Task: estimate the DFT (PBEsol) result for Ni9In2Sb [P-3m1].
Answer: bulk modulus K 185 GPa

Q: What does r2SCAN meta-GGA give for B6P2AsSb3 [P3m1]?
A: The E_form is 0.13 eV atom⁻¹.

Task: estimate the GW (G₀W₀@r2SCAN) result for As4Se3Te3 [Cm] (-2% biaxial strain in the (100) plane).
Answer: calculated bandgap 0.79 eV
Experimentally, unstrained As2Se1.5Te1.5 (alloy, amorphous) has an optical gap of 0.94 eV (optical absorption edge).

Q: What does DFT (PBEsol) give for Cs5CuO2Te [P4/mmm]?
A: The E_form is -1.07 eV atom⁻¹.

Task: estimate the HSE06 hybrid DFT result for La3GaO [P4/mmm].
Answer: atomic volume 24.6 Å³ per atom

Q: What does HSE06 hybrid DFT give for Ba2CaSe3 [P-3m1] (on the lattice of Ba2CaTe3)?
A: The calculated bandgap is 3.05 eV.

Q: What does DFT (PBEsol) give for MgAlB4 [P6/mmm] (1 + 1 superlattice)?
A: The electron MFP at 300 K is 43.76 nm.

Task: estimate the PET-OMat-S (machine-learned potential) result for Ni5Ag3 [Cmmm] (remark: without LO-TO splitting).
Answer: highest-frequency Γ mode without LO–TO splitting 243 cm⁻¹

Task: estimate the r2SCAN+SOC result for Ru5Pt [P-62m].
Answer: atomic volume 13.8 Å³ per atom

Q: What does HSE06 hybrid DFT give for LiNbO3-type ZnSnO3 [R3c]?
A: The calculated bandgap is 3.14 eV.
Measurements on it find a band gap of 3.4 eV.

Task: estimate the r2SCAN+D3(BJ)-ATM result for CuAgAl2O4 [I-4].
Answer: E_form -2.07 eV atom⁻¹

Task: estimate the SevenNet-l3i5 (machine-learned potential) result for NiCuGa [Amm2] (remark: without LO-TO splitting).
Answer: highest-frequency Γ mode without LO–TO splitting 318 cm⁻¹

Task: estimate the rVV10 result for TiClI3 [P6_3mc] (at 3 GPa) (remark: without LO-TO splitting).
Answer: highest-frequency Γ mode without LO–TO splitting 442 cm⁻¹

Q: What does DFT (PBEsol) give for CaLa7Zn2 [Amm2]?
A: The E_form is -0.08 eV atom⁻¹.

Q: What does DFT (PBEsol) give for Al7PAs4Sb2 [R3m] (remark: doubtful)?
A: The εs is 12.1.

Q: What does r2SCAN meta-GGA give for Li2InRhO4 [P2/m]?
A: The calculated bandgap is 1.69 eV.